Calculated properties

r²SCAN run on platinum dialuminide (PtAl2) in Fm-3m, La diffusion by exchange with a vacancy, substitutional on the Al site, paired with an Al vacancy, chemical potentials limited by the elemental phases or spontaneous vacancy formation, competing compounds neglected (remark: this method missed its lab check; may not be converged with the cell's size; diffusion in real samples may be far faster) finished: activation energy of diffusion with equilibrium vacancies (Pt-rich) = 0.91 eV, activation energy of diffusion with equilibrium vacancies (Al-rich) = 2.36 eV
RPBE on r2SCAN geometries run on Ti2CN in I41/amd, Ga migration by the vacancy mechanism, an ordered alloy, on Ti's site, paired with a vacancy of Ti (remark: the same calculation in r2SCAN missed its lab check; diffusion in real samples may be far faster) finished: activation energy of diffusion with equilibrium vacancies (against bulk Ti) = 8.92 eV
PBEsol on r2SCAN geometries run on tungsten semicarbide (W2C) in P-31m, Zn diffusion by exchange with a vacancy, substitutional on the W site, paired with a W vacancy, chemical potentials limited by the elemental phases or spontaneous vacancy formation, competing compounds neglected (remark: the same calculation in r2SCAN missed its lab check; diffusion in real samples may be far faster) finished: activation energy of diffusion with equilibrium vacancies (W-rich) = 4.57 eV, activation energy of diffusion with equilibrium vacancies (C-rich) = 4.47 eV
optB86b-vdW on r2SCAN geometries run on zirconium diboride (ZrB2) in P6/mmm, Nb diffusion by exchange with a vacancy, substitutional on the Zr site, paired with a Zr vacancy, chemical potentials limited by the elemental phases or spontaneous vacancy formation, competing compounds neglected (remark: the same calculation in r2SCAN missed its lab check; may not be converged with the cell's size; diffusion in real samples may be far faster) finished: activation energy of diffusion with equilibrium vacancies (Zr-rich) = 11.71 eV, activation energy of diffusion with equilibrium vacancies (B-rich) = 8.55 eV